V_O + H near the interface of a-HfO2 on a-In2O3, 5.4 angstroms inside the HfO2 (amorphous) from interface 1
functional: HSE06
remark: one site in one model; one charge is only metastable; the passivant doesn't stay bonded at the defect; includes a wider rearrangement of the stack; this method missed its lab check
thermodynamic transition level ε(+3/+1) relative to the valence band maximum of amorphous In2O3: 3.38 eV

amorphous Al2O3 with 7.2 F per nm², O atom (bonded to C, and to Al of the surface) of intact adsorbed CoCp(CO)2, coverage 0.90 per nm²
functional: r²SCAN on r²SCAN+rVV10 geometries
remark: one small patch, and a learned potential made the glass; the surface is metastable, as it has a lower form; a bond of the surface opens
Bader atomic charge q(O) in the electronic ground state: -1.29 e
Bader charge on O in the core-hole state, including the charge of the hole: -0.77 e
change in adsorbate Bader electron population from the ground state to the core-hole state (overestimates electron transfer): 0.08